DFT results

[AM05] Ge5SiN8 in I-4, neutral Ge vacancy (site 1 of 2), 28-atom cell, from the pure elements (remark: doubtful: it includes the strain energy of another functional's geometry): formation energy E_f = 7.66 eV
[PET-OMat-S (machine-learned potential)] hexagonal Ge₃Si in P6̄m2, neutral vacancy on the germanium sublattice (site 2 of 3), 32-atom cell, Ge-rich: formation energy E_f = 2.33 eV
[MS2] orthorhombic GaAl₃P₃As in Pmm2, neutral vacancy on the gallium sublattice, 32-atom cell, from the pure elements (remark: doubtful: it includes the strain energy of another functional's geometry): formation energy E_f = 4.78 eV
[PBE+D3(BJ)] Bi4S3Te3 in P-1, neutral S-on-Te antisite (3-fold site), 30-atom cell, from the pure elements: formation energy E_f = -0.30 eV
[GGA-PBE] monoclinic Ta₃Ge₂Si₄ in C2, neutral germanium-on-tantalum antisite (10-fold site), 27-atom cell, from the pure elements: formation energy E_f = 3.99 eV
[r²SCAN] tetragonal SnSiO₄ in P4̄2₁m, neutral vacancy on the silicon sublattice, 24-atom cell, from the pure elements: formation energy E_f = 14.58 eV
[PET-OMat-S (machine-learned potential)] Ga3In2Sb5 in R3m, neutral Ga-on-Sb antisite (site 1 of 5), 30-atom cell, from the pure elements: formation energy E_f = 1.00 eV
[r2SCAN+D3(BJ)] wurtzite GaAs in P63mc, neutral Li interstitial, 36-atom cell, Ga-rich (remark: doubtful: it includes the strain energy of another functional's geometry): formation energy E_f = 0.50 eV